At the r2SCAN level, triclinic Li2MgGeSe3S (space group #1) shows a maximum zone-centre vibrational frequency of the computational cell of 377.0 cm^-1 and an excess enthalpy over a mechanical mixture of I-4 Li2MgGeS4 and I-4 Li2MgGeSe4 of 2.592 meV per atom.

At the HSE06 level, tetragonal MgSb2 (space group #98) shows a maximum zone-centre vibrational frequency of the computational cell of 246.8 cm^-1.

According to PBEsol, Li3RhO4 (space group Cmmm) (+2% biaxial strain in the (010) plane) has a maximum zone-centre vibrational frequency of the computational cell of 662.8 cm^-1, a largest on-site spin moment of 0.838 μB, a strain-induced change in total energy of 3.522 meV per atom and an avg. in-plane stress (+ = tension) of 3.121 GPa.

At the rVV10 level, SbN2SeS (space group C2/m) (remark: doubtful: the cell may not be fully relaxed) shows a maximum zone-centre vibrational frequency of the computational cell of 2301 cm^-1.

At the rVV10 level, monoclinic YSbS4 (space group #10) shows a maximum zone-centre vibrational frequency of the computational cell of 288.6 cm^-1.

According to PBEsol, BaSrCl4 (space group P4/mmm) has a maximum zone-centre vibrational frequency of the computational cell of 202.7 cm^-1 and an excess enthalpy over a mechanical mixture of Fm-3m SrCl2 and Fm-3m BaCl2 of 6.790 meV per atom.

According to MACE-MPA-0+D3(BJ) (machine-learned potential), trigonal RhPI2 (space group #156) has a maximum zone-centre vibrational frequency of the computational cell of 339.3 cm^-1.

At the r2SCAN level, monoclinic ordered Cs0.5Rb2.5Au2I (space group #5) shows a maximum zone-centre vibrational frequency of the computational cell of 95.44 cm^-1 and an excess enthalpy over a mechanical mixture of Immm Cs3Au2I and Immm Rb3Au2I of 1.267 meV per atom.